compound & space group & theory & result \\
\hline
UOBr3 & P42/mnm & r2SCAN+rVV10 & mean Bader charge (U) 2.53 e; mean Bader charge (O) -1.08 e; mean Bader charge (Br) -0.49 e \\
α-Zn$_3$(PO$_4$)$_2$ & - & DFT-r2SCAN & mean Bader charge (Zn) 1.42 e; mean Bader charge (P) 3.88 e; mean Bader charge (O) -1.50 e \\
TiVC2 & R-3m & DFT-r2SCAN & mean Bader charge (Ti) 1.76 e; mean Bader charge (V) 1.63 e; mean Bader charge (C) -1.70 e \\
Ti$_2$V$_3$Ni & R$\bar{3}$m, rhombohedral & DFT-r2SCAN & mean Bader charge (Ti) 1.17 e; mean Bader charge (V) -0.22 e; mean Bader charge (Ni) -1.68 e \\